First-principles data

r²SCAN+rVV10 gives the reaction Sc(NMe2)2* + F* → Sc vacancy + ScF(NMe2)2(g) at a top Sc atom (originally bonded to 6 F) on hexacoordinate site on the (100) face of ScF3 (cell area 1.62 nm²) (remark: not checked against measurements; a state may be metastable; includes a rearrangement of the surface; the vacancy's form may be peculiar to r2SCAN+rVV10) a desorption energy of the etch product of 4.73 eV.

ωB97M-V//r²SCAN+rVV10 gives the reaction Zr(C2H5)4* → Zr vacancy + Zr(C2H5)4(g) at a top Zr atom (originally bonded to 6 F) on amorphous ZrF4 (cell area 1.39 nm²) (remark: not checked against measurements; one site of one small amorphous model) a desorption energy of the etch product of 2.35 eV.

ωB97M-V//r²SCAN+rVV10 predicts that the reaction Al(N2H4)* + 3 F* → Al vacancy + AlF3(N2H4)(g) at a top Al atom (originally bonded to 3 F and 3 O) on fluorinated α-phase Al2O3(0001) with 10.2 F per square nanometre (after surface restructuring, in a cell of 1.37 nm²) (remark: not checked against measurements; the surface has many rebuilt forms, and lower ones may exist) has a desorption energy of the etch product of 5.49 eV.

RPBE//r²SCAN+rVV10 predicts that the reaction Ni(Me2amd)* + F* → Ni vacancy + NiF(Me2amd)(g) (Me2amd = N,N'-dimethylacetamidinate) at a top Ni atom (originally bonded to 5 F) on NiF2(110) (1.20 nm² cell) (remark: not checked against measurements) has a desorption energy of the etch product of 2.34 eV.

ωB97M-V//r²SCAN+rVV10 predicts that the reaction Al(THF)* + 3 F* → AlF3(THF)(g) at the added Al atom (originally bonded to 5 F) on α-AlF3 (01-12) surface with one additional AlF3 unit on it (cell area 1.92 nm²) (remark: not checked against measurements; a state may be metastable) has a desorption energy of the etch product of 2.75 eV.